Calculated properties

| Formula | System | Functional | Remark | Typical dNN(Al–Al) [Å] | Al-to-closest-Rh separation (typ.) [Å] | Typical dNN(Rh–Rh) [Å] |
|---|---|---|---|---|---|---|
| structurally amorphous RhAl | liquid-quenched | GGA-PBEsol | a learned potential made the glass | 2.69 | 2.44 | 2.77 |